| Crystal | Symmetry | System | Theory | Remark | Result |
|---|---|---|---|---|---|
| Pt₅Ru₃ | #123 | substitutional silver impurity at the ruthenium site (site 2 of 2), x_Ag = 8.33% | r²SCAN | - | cell parameter a 2.737 Å; lattice parameter c 15.70 Å; average distance from the dopant site to its 12 nearest neighbors 2.761 Å; atomic volume change ΔΩ/Ω0 0.717 % |
| Rh₃W | #194 | substitutional strontium impurity at the rhodium site, x_Sr = 5.56% | r²SCAN | - | DOS near EF (about ±0.4 eV) 0.737 states/eV per atom |
| SnTl₂HgI₄ | #12 | neutral native iodine interstitial, 24-atom simulation cell, with respect to the elemental phases | GGA-PBEsol | - | formation enthalpy -0.04 eV |
| delta-Al₃Pd₂(10-10) surface | #164 | film thickness 7.3 Å | GGA-PBEsol | - | electron work function 4.58 eV |
| Zn₆Ru | #225 | - | HSEsol | - | DOS near EF (about ±0.4 eV) 0.292 states/eV per atom |
| MgZr3 | P4/mmm | - | r²SCAN | - | DOS near EF (about ±0.4 eV) 0.924 states/eV per atom |
| Sr2PtAl | R3m | (11-20) surface, 10.8 Å film | MS-B86bl | doubtful: it includes the strain energy of another functional's geometry | surface energy 0.63 J/m2 |
| BeZnS2 | Pna21 | - | HSE | - | cell parameter a 6.246 Å; cell length b 7.272 Å; lattice parameter c 5.954 Å; density ρ 3.402 g/cm³; average nearest-neighbor distance ⟨dNN⟩ 2.164 Å; shortest interatomic distance 2.102 Å |